DFT results

Within GGA-PBEsol, Nb2CSi (11-20) (#194) (8.0 Å thick) is found to have a surface energy of 2.73 J/m^2.
Within r²SCAN, Ba2AgAuAs2 (11-20) (#187) (9.1 Å thick) is found to have a surface energy of 0.74 J/m^2.
Within PET-OMat-S (machine-learned potential), PtTe (10-10) (#194) (14.6 Å thick) is found to have a surface energy of 0.32 J/m^2.
Within HSE, ScInCrF6 (100) (#5) (8.7 Å thick) is found to have a surface energy of 0.31 J/m^2.
Within HSE, Ag2SbS3 (100) (#44) (9.2 Å thick) (remark: doubtful: it includes the strain energy of another functional's geometry) is found to have a surface energy of 0.10 J/m^2.
IrAg2Zn8 (010) (#71) (10.1 Å thick) was studied in r²SCAN, where its surface energy equals 1.09 J/m^2.
Within HSE, LaRuCo2 (11-20) (#160) (6.2 Å thick) (remark: doubtful: it includes the strain energy of another functional's geometry) is found to have a surface energy of 1.36 J/m^2.
Within PET-MAD-S 1.6 (machine-learned potential), Rh2Pd7 (10-10) (#162) (4.1 Å thick) is found to have a surface energy of 2.07 J/m^2.
RbCaCl3 (100) (#127) (11.1 Å thick) was studied in HSE, where its surface energy equals 0.25 J/m^2.
Within r²SCAN, La2Ag2SiSn (11-20) (#156) (9.3 Å thick) (remark: doubtful: it includes the strain energy of another functional's geometry) is found to have a surface energy of 1.12 J/m^2.
Ti4Mo3 (100) (#12) (9.5 Å thick) was studied in HSEsol (remark: doubtful: it includes the strain energy of another functional's geometry), where its surface energy equals 2.89 J/m^2.
Ti3GeC (110) (#63) (6.0 Å thick) was studied in r²SCAN, where its surface energy equals 2.53 J/m^2.
Ba2TaN3 (001) (#15) (19.7 Å thick) was studied in r²SCAN+SOC (remark: doubtful: it includes the strain energy of another functional's geometry), where its surface energy equals 0.75 J/m^2.
Within DFT-LDA, Au2GeBi2 (010) (#2) (12.0 Å thick) (remark: doubtful: it includes the strain energy of another functional's geometry) is found to have a surface energy of 0.85 J/m^2.
Within PET-OMAD-S (machine-learned potential), the (10-10) surface of LaPt2Ga (P63/mmc) (15.2 Å film) is found to have a surface energy of 1.42 J/m^2.
BaAuSn (11-20) (#187) (4.9 Å thick) was studied in GGA-PBEsol, where its surface energy equals 0.68 J/m^2.
Fe3Ni4Ga (100) (#139) (8.8 Å thick) was studied in r²SCAN (remark: doubtful: it includes the strain energy of another functional's geometry), where its surface energy equals 2.23 J/m^2.
The (010) surface of Sc6SbSe5 (C2/m) (17.4 Å film) was studied in HSE (remark: doubtful: it includes the strain energy of another functional's geometry), where its surface energy equals 0.80 J/m^2.
Within r²SCAN+SOC, HfZr3N4 (110) (#123) (4.5 Å thick) (remark: doubtful: it includes the strain energy of another functional's geometry) is found to have a surface energy of 1.58 J/m^2.
Cr4InAlC2 (11-20) (#187) (4.3 Å thick) was studied in DFT-LDA (remark: doubtful: it includes the strain energy of another functional's geometry), where its surface energy equals 2.66 J/m^2.
Within GGA-PBEsol, Sc4Pt3Ga (11-20) (#166) (9.3 Å thick) is found to have a surface energy of 1.30 J/m^2.
The (100) surface of Au4Ag5In (C2/m) (21.7 Å film) was studied in WC (remark: doubtful: it includes the strain energy of another functional's geometry), where its surface energy equals 1.37 J/m^2.
Within PET-OMat-S (machine-learned potential), the (001) surface of BaHfS3 (Pnma) (10.4 Å film) (remark: doubtful: the cells may differ in a second way, such as a distortion that only some of them made, so their differences needn't come from the stated change) is found to have a surface energy of 0.51 J/m^2.
YF3 (0001) (#165) (3.5 Å thick) was studied in GGA-PBEsol, where its surface energy equals 0.48 J/m^2.